compound	system	functional	remark	average length of the stretching bonds [angstrom]
α-cristobalite SiO2(101) with a single-silanol density of 4.9 nm⁻²	band of the C-C stretch of CH3 bonded to C (mixed with the skeletal bend at C bonded to three C and Hf; one mode per cell) at the reacting site after the step O-H* + Hf(MeCp)2Me(OMe) → O-Hf(MeCp)2(OMe)* + CH4, 1.6 nm² surface cell	PBEsol	another conformer than in r2SCAN+rVV10; the product may have lower forms	1.489